First-principles data

Formula; Space group; System; Functional; Remark; Result
LuTaO4; No. 30; -; DFT-PBEsol; doubtful; "b-axis length 4.973 Å; ⟨d⟩ from the Lu site to its 6 NNs 2.204 Å"
CuInW2O8; No. 15; +1.2% biaxial strain parallel to (100); WC; -; theoretical lowest direct band-gap energy E_dir 0.741 eV
WMoSe3Te; No. 156; -; rev-vdW-DF2; -; mean atomic volume 21.7 Å³ per atom
SiGe; No. 194; -; DFT (LDA); -; mean atomic volume 17.2 Å³ per atom